DFT results

r2SCAN run on CaPS3, neutral antisite S on the P sublattice (S_P) in a sheet, 40-atom cell, from the pure elements finished: ΔEf = 3.25 eV
r2SCAN-L run on Mg8YZn4 [C2/m], neutral Y-site vacancy (V_Y), 52-atom cell, from the pure elements (remark: doubtful: it includes the strain energy of another functional's geometry) finished: ΔEf = 2.17 eV